First-principles data

When a surface Ga atom (bonded to 4 O, and to N of the adsorbate; 2.0 Å below the adsorbate-free surface's top heavy atom) beside intact adsorbed In(NMe2)3 on bare amorphous InGaZnO4 (coverage 0.86 per nm²) is calculated with r2SCAN+rVV10 (remark: one small patch, and a learned potential made the glass), the Ga-O bond length (min) is 1.83 angstrom, the longest Ga–O bond is 2.03 angstrom and the distance from surface Ga to the bonded N atom of the adsorbate is 2.12 angstrom.